Computed values

cubic ruthenium monoaluminide (No. 221), cleavage along the (210) plane, interlayer spacing 0.67 Å at the cut, Ru termination on one face and Al on the other by r²SCAN (remark: r2SCAN probably overstates the clean faces' magnetism) => unrelaxed E_sep (opening δ = 0.15 Å) 0.147 J m-2, unrelaxed E_sep (opening δ = 0.3 Å) 0.508 J m-2, unrelaxed E_sep (opening δ = 0.45 Å) 0.987 J m-2, unrelaxed E_sep (opening δ = 0.6 Å) 1.518 J m-2, unrelaxed E_sep (opening δ = 0.8 Å) 2.213 J m-2, unrelaxed E_sep (opening δ = 1.05 Å) 3.017 J m-2
gaseous GaMeI2, name: diiodo(methyl)gallium by r2SCAN-D4//ωB97X-D3(BJ) (remark: not checked against measurements) => adiabatic ionization potential 8.83 eV, electron affinity E(optimized neutral) − E(optimized anion) 1.54 eV
Al–N bond cleavage in Al(OH)₂(H₂O)-NHAl(OH)₂(H₂O) (a cluster model of AlN) by H₃PO₄ in aqueous solution, 3 added explicit waters, c(etchant) = 1 mol/L, via initial addition of the new group to the metal by PBE0-D3(BJ)/SMD//B3LYP-D4 (remark: this method missed its lab check; the metal has fewer neighbors than in many solids, so may react far more easily than its film; the metal may hold too few waters; ωB97M-V's barriers on metals are below measured ones; forms with a further bridge, which can be much lower, were left out) => largest free energy barrier at 25 °C measured from the reactants or any preceding minimum 52.2 kJ mol⁻¹, common logarithm of the transition-state theory (TST) rate per bond per second in 1 molar etchant at 25 °C 3.6
heavily doped InP (F-43m) with 3.12% substitution of In by Be ([Be] = 6.1×10²⁰ cm⁻³), periodically arranged neutral impurities, cell dimensions from r2SCAN+rVV10 for the undoped crystal, no spin-orbit interaction by HSE06 on r2SCAN geometries (remark: not checked against measurements) => energy of the VBM above the Fermi level for the undoped host at the same hole concentration, assuming rigid bands 0.182 eV, density of states at EF with the host bands unperturbed and EF shifted to give the same hole concentration 5.1e+21 per eV per cm³
the reaction Pt(CH3)(cod)* → Pt(CH3)* + cod* on Si-terminated PtSi(011) (axes b < a < c), cod: 1,5-cyclooctadiene by harmonic transition-state theory on optB88-vdW//rev-vdW-DF2 (remark: the same calculation in rev-vdW-DF2 missed its lab check on barriers; a much lower path may exist; DFT didn't follow the whole path) => log10(k1/s⁻¹), forward step, T = 200 °C 1.2, log10(k1/s⁻¹), forward step, T = 300 °C 3.6, log10(k1/s⁻¹), forward step, T = 400 °C 5.2, log₁₀(k_−1/s⁻¹), reverse step, per site with θ = 1 for each reacting adsorbate, T = 300 °C -1.6
zinc-blende GaAs (F-43m), vacancy of As next to interstitial H, charge +2 by r²SCAN => Bader effective charge of an individual Ga atom at a distance of 2.0 Å from the defect center 0.74 e, Ga Bader charge averaged over 2 atoms located 3.0 Å from the center of the defect 0.63 e, Bader effective charge of an individual Ga atom at a distance of 3.1 Å from the defect center 0.64 e, As Bader charge averaged over 3 atoms located 3.7 Å from the center of the defect -0.66 e, As Bader charge averaged over 5 atoms located 4.1 Å from the center of the defect -0.65 e, As Bader charge averaged over 3 atoms located 4.3 Å from the center of the defect -0.65 e
4H-SiC(0001), with one OH on each top Si atom, removal of one surface atom as Si(g), 0.98 nm² supercell by rev-vdW-DF2//r2SCAN+rVV10 (remark: not checked against measurements; an upper bound; on the hexagonally stacked one of this polytype's two terraces) => ΔE_removal at the most favorable site found, with any ligands drawn from the surface 11.40 eV
bare Cu(111), bis(cyclopentadienyl)ruthenium adsorbed on a full inhibitor layer of pyridine (bound by pyridine → C5H4N* + ½ H2; 4.7 per nm²), less one molecule per cell,, 1.48 nm² cell, gas at 10 Pa by transition-state theory on r2SCAN+rVV10 (remark: not checked against measurements; with estimated vibrations) => log10 of the equilibrium fractional coverage by the intact molecule at 250 °C, ignoring reactions -6.4
amorphous HfO2 with 6.7 OH per nm², reaction Ru(EtCp)2 → Ru(EtCp)* + EtCp* (Ru(EtCp)2 = bis(ethylcyclopentadienyl)ruthenium), 1.19 nm² cell by rev-vdW-DF2//r2SCAN+rVV10 (remark: r2SCAN+rVV10 missed its lab check on barriers; crowded by its periodic images; one patch of a glass that a learned potential made; the saddle may be that of another motion) => transition-state energy relative to the adsorbed state 3.31 eV
Si in place of one Ti atom 4.2 Å below the Si-terminated C49-TiSi2(021) surface, axes a < c < b by BEEF-vdW on rescaled rev-vdW-DF2 geometries (remark: the same calculation in rev-vdW-DF2 missed its lab check on pure metals; the real surface would probably be partly covered by its own adatoms) => Si_Ti defect formation energy with chemical potentials from solid Si and solid Ti 4.48 eV
polar orthorhombic (Pca21) Hf₀.₅Zr₀.₅O₂, Hf₁₆Zr₁₆O₆₄ SQS supercell, one configuration, matched to the polar phase's (001) plane at +2% biaxial strain, own lowest-energy orientation by PBEsol (remark: not checked against measurements) => shortest pseudocubic lattice parameter 4.972 angstrom, bpc (apc ≤ bpc ≤ cpc) 5.135 angstrom, longest pseudocubic lattice constant 5.347 angstrom
cubic gallium monophosphide (No. 216), In replacing Ga at the coherent twin interface with (111) twin plane, rotation twin, q = 0 by r2SCAN (VASP) => QTAIM charge of In in the site adjacent to the fault plane 0.9 e, closest indium–phosphorus contact at the position nearest the plane of the fault 2.505 angstrom, distance of the In atom from its nominal position when occupying the site nearest the fault plane 0.01 angstrom, QTAIM charge of In at a site remote from the fault 0.9 e, smallest indium–phosphorus separation well away from the fault 2.503 angstrom, distance of the In atom from its ideal site in the bulk-like region far from the fault 0.00 angstrom
polar orthorhombic (Pca21) HfO2 with Zr on 75% of the cation sites, stress-free, one quasi-random Zr24Hf8O64 cell, single domain, axis 1 the long one and 3 along the polarization as counted from fluorite by r2SCAN+rVV10 => clamped-ion piezoelectric coefficient e33 0.65 C/m², internal-strain term of e33 -2.24 C/m², C33 (clamped-ion) 431 GPa
gaseous SnClI⁺, doublet, cation of: chloroiodotin by ωB97X-D3(BJ) => ω_1 (harmonic, 3 modes in ascending order) 117 cm⁻¹, ω_2 (harmonic, 3 modes in ascending order) 173 cm⁻¹, ω_3 (harmonic, 3 modes in ascending order) 362 cm⁻¹
amorphous phase of In-Ga-Zn-O with 2:3:1 cation stoichiometry, O atom (neighbours Ga at 1.88 Å (which has 4 O), Zn at 2.12 Å (4 O), In at 2.19 Å (5 O), In at 2.25 Å (4 O); 3.18 Å from the defect) at an O vacancy (charge +1; the missing O was bonded to 2 In and 1 Ga; nearest metals In at 2.3 Å, In at 2.4 Å, Ga at 2.9 Å, In at 3.0 Å and Zn at 3.4 Å) by LAK on r2SCAN geometries (remark: a learned potential made the glass; it may ionize in a larger cell; this form is never the stable one in HSE06) => local s spin magnetization inside the PAW sphere 0.011 electrons, p-projected spin density integrated over the atomic PAW sphere 0.057 electrons
clean Ru(0001) surface, reaction [C5H14NSi]* + AlMe3 → Me* + [C5H14NSi]AlMe2* (AlMe3 = trimethylaluminium) at a full inhibitor layer of (dimethylamino)trimethylsilane (bound by SiMe3(NMe2) → SiC5H14N* + ½ H2; 1.9 per nm²), 1.57 nm² surface unit cell, gas-phase pressure of 10 Pa by transition-state theory on rev-vdW-DF2//r2SCAN+rVV10 (remark: not checked against measurements; an unconfirmed saddle; with estimated vibrations) => log10 of the first-order rate constant for reaction of the adsorbed species, in s⁻¹, at 250 °C -0.8
reaction Ti(CH3)2(Cp)* → Ti(CH3)(Cp)* + CH3* on Al-terminated Al3Ti(110) by harmonic transition-state theory on r2SCAN+rVV10//rev-vdW-DF2 (remark: the same calculation in rev-vdW-DF2 missed its lab check on barriers; may include the slab's own magnetism) => log10(k1/s⁻¹), forward step, T = 200 °C 11.7, log10(k1/s⁻¹), forward step, T = 300 °C 11.9, log10(k1/s⁻¹), forward step, T = 400 °C 12.1, log₁₀(k_−1/s⁻¹), reverse step, per site with θ = 1 for each reacting adsorbate, T = 300 °C 11.4
low-density amorphous InGaZnO₄ (4.75 g/cm³), O atom (bonded to 2 In and 1 Zn at 1.91 to 2.10 Å), sample 7, generated by quenching, no defect introduced by LAK on r2SCAN geometries (remark: such values missed their lab check; a learned potential made the glass) => electric quadrupole coupling constant C_Q of the O-17 nucleus 4.41 MHz
pseudomorphic Cu film on Ag(111) by RPBE (remark: the same calculation in r2SCAN+rVV10 missed its lab check on wetting) => differential formation energy per atom of monolayer 1, unstrained bulk metal reference (wetting if negative) 0.51 eV, layer-resolved formation energy per atom, ML 2, relative to unstrained bulk metal 0.18 eV, layer-resolved formation energy per atom, ML 3, relative to unstrained bulk metal 0.20 eV, areal energy cost of depositing the first monolayer from the bulk metal (negative if favorable) 1.06 J m-2, adsorption energy per atom of the first monolayer, free-atom reference (positive = exothermic) 2.53 eV, overlayer-to-subsurface energy difference per atom, E_sub − E_surf, for the first ML capped by one substrate layer -0.25 eV
phosphosilicate glass (PSG) with P:Si = 1:8 (Si₃₂P₄O₇₄ model), reaction P-O + HCl → P-Cl + H-O of one molecule with one P-O bond, for one 1.56 Å bond taken as typical, with O (linking 1 P and 1 Si at 144°) displaced from the attacked P (4-fold coordinated by O) by r2SCAN on r2SCAN+rVV10 geometries (remark: barely checked against measurements; the glass is a bond-switching model; other bonds change too; probably about 0.2 eV too low, to judge by coupled cluster on molecules; the highest of 2 saddles; a higher saddle may lie on the way) => transition-state energy relative to the gas-phase molecule and pristine glass 2.54 eV, barrier height from the molecule's lowest-energy configuration adjacent to the bond 2.76 eV
amorphous Ga-Zn-O with Ga:Zn = 1:2, O atom (bonded to 1 Ga and 2 Zn at 1.81 to 1.95 Å), sample 2, generated by quenching, no defect introduced by r²SCAN (remark: such values missed their lab check; a learned potential made the glass) => electric quadrupole coupling constant C_Q of the O-17 nucleus 4.42 MHz, asymmetry parameter η of the electric field gradient tensor 0.26
interstitial O in amorphous In-Ga-Zn oxide (In:Ga:Zn = 3:2:1), at a site where it rests at charge 0 as a peroxide ion, with O bonded to In at 2.14 Å, In at 2.14 Å, and O bonded to Zn at 1.96 Å, In at 2.24 Å, Zn at 2.30 Å, Fermi level at the conduction band minimum, against ½O2 by HISS (remark: a learned potential made the glass; not checked against measurements, and a related check on crystals missed; one site in one model) => formation energy in charge state 0 1.19 eV, formation energy in charge state -2 -1.80 eV
bare (100)-oriented silicon surface with asymmetric dimers in a primitive (2×2) pattern, C atom (bonded to 3 H and N; one of 2 alike) of intact adsorbed SiH3(NMe2), surface coverage 0.85 nm⁻² by PBEsol ΔSCF on r2SCAN+rVV10 geometries (remark: not checked against measurements; at best metastable, as a reacted form is lower) => core-level C 1s binding-energy shift (relative to C bonded to 3 H and N in gaseous SiH3(NMe2)) -0.65 eV
polar orthorhombic (Pca21) Hf0.5Zr0.5O2 with Sc on 6.25% of the cation sites and Ta on 6.25% of the cation sites, stress-free, one quasi-random Hf14Zr14Sc2Ta2O64 cell by r²SCAN (remark: not checked against measurements) => Hill bulk modulus, BH 208 GPa, shear modulus G (VRH) 111 GPa